DFT results

In4CdSb4S in Imm2, orthorhombic, (110)-oriented surface by r2SCAN meta-GGA → surface energy γ 0.51 J m-2
Mo2ScO6 in P2_1/c, monoclinic, (11-1)-oriented surface by r2SCAN meta-GGA → surface energy γ 0.93 J m-2
InMgDy in P-62m, hexagonal, (11-20)-oriented surface by r2SCAN meta-GGA → surface energy γ 1.15 J m-2
Sr3Sc4O9 in R3, (01-12) surface by r2SCAN meta-GGA → surface energy γ 1.04 J m-2
Co2Fe2Ge in R-3m, rhombohedral, (0001)-oriented surface by r2SCAN meta-GGA → surface energy γ 2.15 J m-2
NiMnSi2 in P2_1, monoclinic, (001)-oriented surface by r2SCAN meta-GGA → surface energy γ 1.67 J m-2
SnTiSb in Fddd, orthorhombic, (011)-oriented surface by DFT (PBEsol) → surface energy γ 1.06 J m-2
HfSr2S4 in Pbam, orthorhombic, (021)-oriented surface by r2SCAN+rVV10 → surface energy γ 0.66 J m-2
ZnGdGe in P6_3/mmc, hexagonal, (0001)-oriented surface by r2SCAN meta-GGA → surface energy γ 1.46 J m-2
SnLiS2 in R-3m, rhombohedral, (11-20)-oriented surface by r2SCAN+rVV10 → surface energy γ 0.35 J m-2
CeSrKSbO6 in F-43m, cubic, (210)-oriented surface by r2SCAN meta-GGA (remark: may be polar) → surface energy γ 1.25 J m-2
HfZrC in Imma, (110) surface by r2SCAN meta-GGA → surface energy γ 1.93 J m-2
chalcopyrite cadmium silicon arsenide, (110)-oriented surface by r2SCAN+rVV10 → surface energy γ 0.76 J m-2
FeCo3Al2 in P-3m1, (10-10) surface by r2SCAN meta-GGA → surface energy γ 2.63 J m-2
Ba2HgS3 in Pnma, (013) surface by r2SCAN meta-GGA → surface energy γ 0.53 J m-2
V2GeC MAX phase, (20-21)-oriented surface by r2SCAN meta-GGA → surface energy γ 2.00 J m-2
Ni2Co3Y in P6/mmm, hexagonal, (0001)-oriented surface by r2SCAN meta-GGA → surface energy γ 2.23 J m-2
Pt3Cr3Ti2 in Pmmm, orthorhombic, (111)-oriented surface by r2SCAN meta-GGA → surface energy γ 2.17 J m-2
LaAgNb2O7 in P4/mmm, (100) surface by r2SCAN meta-GGA → surface energy γ 0.77 J m-2
magnesium germanium arsenide in I-42d, tetragonal, (110)-oriented surface by r2SCAN meta-GGA → surface energy γ 0.67 J m-2
Ni2MgSi2 in Cmcm, orthorhombic, (113)-oriented surface, treated as non-magnetic by r2SCAN meta-GGA → surface energy γ 1.18 J m-2
ScRbO2 in P6_3/mmc, hexagonal, (0001)-oriented surface by r2SCAN meta-GGA → surface energy γ 0.64 J m-2
ZrIrSb in F-43m, (100) surface by r2SCAN meta-GGA → surface energy γ 1.97 J m-2
BaLiP in P6_3/mmc, hexagonal, (10-11)-oriented surface by r2SCAN meta-GGA (remark: may be polar) → surface energy γ 0.86 J m-2